Calculated properties

[r²SCAN] PdBaSeO6 [P312]: volume = 14.3 Å³ per atom
[r²SCAN] AuCuCoLa2 [Cmcm]: electrons per atom (filled shells, La 5d) = 2.3, band centre from the Fermi level (filled shells, La 5d) = -2.15 eV, electrons per atom (filled shells, La 4f) = 0.2, band centre from the Fermi level (filled shells, La 4f) = -1.92 eV, electrons per atom (filled shells, Co 3d) = 7.8, band centre from the Fermi level (filled shells, Co 3d) = -2.19 eV
[r²SCAN] Pt12Ga3Ge [P4/mmm]: absorption of a small sphere in water (400 to 700 nm) = 8.1 μm²/μm³, absorption of a small sphere in water (700 to 1350 nm) = 2.3 μm²/μm³
[r²SCAN] MgZn10Ga2 [Fmmm]: colour CIELAB (L*) = 94, colour CIELAB (a*) = 0.00, colour CIELAB (b*) = 0.00, colour CIELAB (C*) = 0.00
[r²SCAN] MnSc6P2 [P-62m]: states at the Fermi level = 0.45 per eV per atom
[r²SCAN+rVV10 shifted to the HSE06 gap] PbKRbBr4 [I4mm]: refractive index at long wavelengths = 1.88, electronic permittivity = 3.52, refractive index at 589 nm = 1.99, birefringence at long wavelengths = 0.075, birefringence at 589 nm = 0.150, Abbe number = 7.0
[r²SCAN] Fe2Mg2Y5 [Cmce]: field gradient Vzz (Mg) = -0.99 ×10²¹ V/m², field gradient's asymmetry (Mg) = 0.21, quadrupole coupling size (Mg) = 4.76 MHz, highest NQR line (Mg) = 1.42 MHz, field gradient Vzz (Fe) = -3.48 ×10²¹ V/m², field gradient's asymmetry (Fe) = 0.24
[r²SCAN+rVV10] SnSbF5 [Pbcm]: elastic constant (C44) = 22.1 GPa, elastic constant (C55) = 19.5 GPa, elastic constant (C66) = 6.9 GPa